Calculated properties

Calculations on the reaction MoCl5 → MoCl4* + Cl* at a full inhibitor layer of pentanenitrile (bound by BuCN → C5H8N* + ½ H2; 2.7 per nm²), less one molecule per cell, on bare tungsten(110) (1.48 nm² supercell) with r2SCAN+rVV10 (remark: not checked against measurements; from a constrained structure, not a true saddle) yield an ETS − E(separated reactants) of -4.99 eV and a shift of the transition-state energy by the inhibitor, inhibited less uninhibited surface, each at its best site of 1.77 eV.

Calculations on the reaction [CH3O]* + Mo(NtBu)2(NMe2)2 → NMe2* + [CH3O]Mo(NtBu)2(NMe2) (Mo(NtBu)2(NMe2)2 = bis(tert-butylimido)bis(dimethylamido)molybdenum) at a full inhibitor layer of trimethoxy(propyl)silane (bound by Si(nPr)(OMe)3 → SiC5H13O2* + CH3O*; 1.7 per nm²) on bare TiN(100) surface (1.78 nm² supercell) with r2SCAN+rVV10 (remark: not checked against measurements; a higher saddle may lie on the way; an unconfirmed saddle) yield an ETS − E(separated reactants) of 1.10 eV.